Simulation summary

Q: What does DFT (LDA) give for CdAg₃ intermetallic (P6̄m2, No. 187)?
A: The atomic volume is 16.7 Å³ per atom.

Q: What does DFT-r2SCAN give for Hf3ZnCd2Ga6 (C2/m)?
A: The density of states within about 0.4 eV of the Fermi energy is 0.283 states/eV per atom, the highest zone-center phonon frequency of the computed cell is 204.0 cm-1 and the ΔH_mix relative to HfZnGa₂ (P4/mmm) and HfCdGa₂ (P4/mmm) is 8.272 meV atom⁻¹.

Task: estimate the BLYP result for FeAuF6 (R-3).
Answer: net spin moment 0.38 μ_B/atom

Task: estimate the DFT-PBEsol result for MoWGe2Si2 (C2/m) (remark: without LO-TO splitting).
Answer: ω_max(Γ) 386 cm-1

Task: estimate the DFT (LDA) result for strontium ruthenium rhodium silicide (Sr₂RuRhSi₂) (P4̄m2, No. 115).
Answer: density of states within about 0.2 eV of the Fermi energy 0.573 states/eV per atom

Task: estimate the AM05 result for hafnium vanadium nitride (HfV₂N) (P4/nmm, No. 129) (in the HfTa₂N lattice).
Answer: net spin moment 0.20 μ_B/atom

Task: estimate the DFT-HSE06 result for In₂Sn₂IBr₅ (Cm, No. 8).
Answer: highest zone-center phonon frequency of the computed cell 172.6 cm-1 and ΔH_mix relative to InSnI₃ (C2/m) and InSnBr₃ (C2/m) 1.530 meV atom⁻¹

Task: estimate the DFT-PBEsol result for TiIrRhPb intermetallic (I4̄m2, No. 119).
Answer: bulk modulus B_0 206 GPa

Task: estimate the MACE-MPA-0 (machine-learned potential) result for hafnium sulfide (Hf₂S) (P6₃/mmc, No. 194).
Answer: wavenumber of the lowest-lying optical phonon at the Brillouin zone centre (negative if imaginary) 60.01 cm-1

Q: What does DFT-r2SCAN give for neodymium indium nitride (Nd₃InN) (Pm3̄m, No. 221)?
A: The net spin moment is 2.14 μ_B/atom.

Q: What does r2SCAN+SOC give for ZrPtGeSi (Pmn2₁, No. 31)?
A: The calculated energy band gap is 0.00 eV.

Task: estimate the r2SCAN+rVV10 result for NiCrF6 (R-3).
Answer: largest atomic spin magnetic moment 1.823 μB

Task: estimate the optB88-vdW result for gold tungsten sulfide (Au₂WS₄) (I4̄2m, No. 121).
Answer: calculated minimum direct energy gap 1.207 eV

Q: What does DFT-HSE06 give for zirconium vanadium boride (ZrVB₄) (P6/mmm, No. 191)?
A: The density of states within about 0.2 eV of the Fermi energy is 0.250 states/eV per atom.

Task: estimate the DFT-PBEsol result for hafnium molybdenum nitride (Hf₃MoN) (Pm3̄m, No. 221).
Answer: atomic volume 16.7 Å³ per atom

Task: estimate the HSE12s result for Cu₂CdSnS₂Te₂ (Fmm2, No. 42) (P = 2 GPa).
Answer: calculated energy band gap 0.69 eV